DFT results

According to DFT (r2SCAN), triclinic Sc$_{5}$InSb$_{2}$Te$_{4}$ (P1) has a D$_{calc}$ of 5.611 g/cm^3, an average nearest-neighbor distance ⟨d$_{NN}$⟩ of 2.942 Å, a unit-cell parameter a of 7.340 Å, a b of 7.344 Å, a lattice parameter c of 7.350 Å and a mean nearest-neighbour (NN) distance of scandium for a coordination number of 6 of 2.982 Å.
According to HSE06+D3, orthorhombic Zr$_{4}$N$_{4}$AtI$_{3}$ (Fmm2) has a D$_{calc}$ of 5.623 g/cm^3, an average nearest-neighbor distance ⟨d$_{NN}$⟩ of 2.419 Å, a unit-cell parameter a of 7.469 Å, a b of 8.184 Å, a lattice parameter c of 19.55 Å and a mean nearest-neighbour (NN) distance of astatine for a coordination number of 2 of 3.038 Å.
According to DFT (r2SCAN), monoclinic FeAl$_{2}$Cd$_{4}$ (C2/m) has a D$_{calc}$ of 7.051 g/cm^3, an average nearest-neighbor distance ⟨d$_{NN}$⟩ of 2.655 Å, a unit-cell parameter a of 7.069 Å, a b of 8.242 Å, a lattice parameter c of 9.073 Å and a β (conventional cell) of 94.49 °.
At the DFT (r2SCAN) level, tetragonal Ti$_{6}$Fe$_{2}$CoIr$_{3}$ (I4mm) shows a D$_{calc}$ of 10.13 g/cm^3, an average nearest-neighbor distance ⟨d$_{NN}$⟩ of 2.606 Å, a unit-cell parameter a of 4.286 Å, a lattice parameter c of 18.47 Å, a mean nearest-neighbour (NN) distance of iridium for a coordination number of 13 of 2.814 Å and a mean nearest-neighbour (NN) distance of cobalt for a coordination number of 13 of 2.794 Å.
According to DFT (PBEsol), rhombohedral LiMnCl$_{3}$ (R-3) has a D$_{calc}$ of 2.827 g/cm^3, an average nearest-neighbor distance ⟨d$_{NN}$⟩ of 2.470 Å, a unit-cell parameter a of 6.289 Å, a lattice parameter c of 17.31 Å and a mean nearest-neighbour (NN) distance of lithium for a coordination number of 6 of 2.565 Å.
At the DFT (r2SCAN) level, hexagonal niobium dicarbide (P6$_{3}$/mmc) shows a D$_{calc}$ of 7.013 g/cm^3, an average nearest-neighbor distance ⟨d$_{NN}$⟩ of 1.831 Å, a unit-cell parameter a of 2.682 Å, a lattice parameter c of 17.78 Å and a mean nearest-neighbour (NN) distance of carbon for a coordination number of 3 of 1.580 Å.
According to DFT (PBEsol), orthorhombic ordered Mg$_{0.25}$Zn$_{0.25}$Hg$_{0.5}$Se$_{0.25}$Te$_{0.75}$ (Pmm2) has a D$_{calc}$ of 6.405 g/cm^3, an average nearest-neighbor distance ⟨d$_{NN}$⟩ of 2.632 Å, a unit-cell parameter a of 4.451 Å, a b of 8.890 Å, a lattice parameter c of 6.242 Å and a mean nearest-neighbour (NN) distance of zinc for a coordination number of 4 of 2.636 Å.
At the DFT (r2SCAN) level, cubic ordered KI$_{0.75}$Cl$_{0.25}$ (Pm-3m) shows a D$_{calc}$ of 2.840 g/cm^3, an average nearest-neighbor distance ⟨d$_{NN}$⟩ of 3.472 Å, a unit-cell parameter a of 6.943 Å, a mean nearest-neighbour (NN) distance of chlorine for a coordination number of 6 of 3.472 Å and a mean nearest-neighbour (NN) distance of iodine for a coordination number of 6 of 3.472 Å.
At the DFT (r2SCAN) level, monoclinic HfTiTe$_{3}$ (P2$_{1}$/m) shows a D$_{calc}$ of 7.523 g/cm^3, an average nearest-neighbor distance ⟨d$_{NN}$⟩ of 2.802 Å, a unit-cell parameter a of 7.161 Å, a b of 3.953 Å, a lattice parameter c of 9.828 Å and a β (conventional cell) of 104.8 °.
At the DFT (PBEsol) level, orthorhombic YLu$_{2}$Au$_{5}$ (Amm2) shows a D$_{calc}$ of 14.21 g/cm^3, an average nearest-neighbor distance ⟨d$_{NN}$⟩ of 2.872 Å, a unit-cell parameter a of 3.648 Å, a b of 12.65 Å, a lattice parameter c of 7.213 Å and a mean nearest-neighbour (NN) distance of yttrium for a coordination number of 8 of 2.999 Å.
At the DFT (r2SCAN) level, monoclinic La$_{2}$YAlO$_{6}$ (P2$_{1}$/c) shows a D$_{calc}$ of 6.224 g/cm^3, an average nearest-neighbor distance ⟨d$_{NN}$⟩ of 2.059 Å, a unit-cell parameter a of 5.654 Å, a b of 5.729 Å, a lattice parameter c of 9.794 Å and a β (conventional cell) of 124.6 °.
At the DFT (r2SCAN) level, orthorhombic FeCu$_{2}$Al$_{2}$In$_{2}$ (F222) shows a D$_{calc}$ of 6.826 g/cm^3, an average nearest-neighbor distance ⟨d$_{NN}$⟩ of 2.590 Å, a mean nearest-neighbour (NN) distance of aluminum for a coordination number of 11 of 2.816 Å and a mean nearest-neighbour (NN) distance of indium for a coordination number of 11 of 2.832 Å.
According to DFT (PBEsol), monoclinic ordered HgSe$_{0.5}$S$_{0.5}$ (Cm) has a D$_{calc}$ of 7.857 g/cm^3, an average nearest-neighbor distance ⟨d$_{NN}$⟩ of 2.574 Å, a unit-cell parameter a of 15.68 Å, a b of 4.247 Å, a lattice parameter c of 7.354 Å and a β (conventional cell) of 117.9 °.
At the DFT (r2SCAN) level, rhombohedral Ag$_{2}$Pt$_{3}$Cu$_{3}$ (R-3m) shows a D$_{calc}$ of 14.16 g/cm^3, an average nearest-neighbor distance ⟨d$_{NN}$⟩ of 2.718 Å, a unit-cell parameter a of 5.522 Å, a lattice parameter c of 13.21 Å, a mean nearest-neighbour (NN) distance of platinum for a coordination number of 12 of 2.740 Å and a mean nearest-neighbour (NN) distance of silver for a coordination number of 12 of 2.740 Å.
At the DFT (r2SCAN) level, tetragonal ordered Hf$_{0.25}$Zr$_{0.75}$IrSb (P-42m) shows a D$_{calc}$ of 10.95 g/cm^3, an average nearest-neighbor distance ⟨d$_{NN}$⟩ of 2.741 Å, a unit-cell parameter a of 6.437 Å, a lattice parameter c of 6.251 Å, a mean nearest-neighbour (NN) distance of hafnium for a coordination number of 4 of 2.701 Å and a mean nearest-neighbour (NN) distance of zirconium for a coordination number of 4 of 2.766 Å.
According to DFT (r2SCAN), orthorhombic Sr$_{4}$Pd$_{8}$BiSb$_{3}$ (Fmm2) has a D$_{calc}$ of 7.695 g/cm^3, an average nearest-neighbor distance ⟨d$_{NN}$⟩ of 2.801 Å, a unit-cell parameter a of 9.406 Å, a b of 14.30 Å, a lattice parameter c of 11.40 Å and a mean nearest-neighbour (NN) distance of bismuth for a coordination number of 6 of 2.824 Å.